Computed values

YbMn2Pb2 (space group I4/mmm, No. 139)
functional: MACE-MPA-0 (machine-learned potential)
remark: not the ground state
average volume per atom: 24.3 Å³/atom

Re3Pt12Cu (space group P4/mmm), +4.5% shear strain between [001] and [100]
functional: r2SCAN+SOC
DOS near EF (about ±0.4 eV): 1.043 states/eV per atom